Computed values

1. (101) facet of SiO2 in the α-cristobalite phase capped with 4.9 NH2 per nm², N atom (in C6H18N3Sn; bonded to 2 C and Sn; one of 3 alike) of the adsorbed product of the step N-H* + Sn(NMe2)4 → N-Sn(NMe2)3* + HNMe2, adsorption density 0.61 nm⁻²: PBEsol ΔSCF on r2SCAN+rVV10 geometries (remark: not checked against measurements; one of several forms of this termination; the surface is metastable, as it has a lower form; the product may have lower forms) N 1s binding energy shift with respect to N bound to 2 C and one Sn in gas-phase TDMASn -0.91 eV